First-principles data

- orthorhombic AgGa₄IrSc₂ (Amm2, No. 38): DFT-r2SCAN shear modulus 53.4 GPa, Young's modulus 139 GPa, Poisson ratio 0.30, density 8.14 g/cm³, hydrostatic bulk modulus 117 GPa, universal anisotropy index 0.80